Computed values

When Cu4In3AlSe8 (P1) is calculated with DFT-r2SCAN, the averaged Cu self-IFC is 58 N/m, the averaged In self-IFC is 134 N/m, the averaged Al self-IFC is 157 N/m and the averaged Se self-IFC is 133 N/m.

We ran r2SCAN with spin–orbit coupling on hole transport in Ba2S4Ti (Pnma) and found that its Seebeck coefficient at 900 K and a carrier concentration of 1e+18 cm⁻³ is 753 μV K⁻¹, its Seebeck coefficient at 900 K and a carrier concentration of 1e+19 cm⁻³ is 554 μV K⁻¹, its Seebeck coefficient at 900 K and a carrier concentration of 1e+20 cm⁻³ is 358 μV K⁻¹ and its Seebeck coefficient at 900 K and a carrier concentration of 1e+21 cm⁻³ is 167 μV K⁻¹.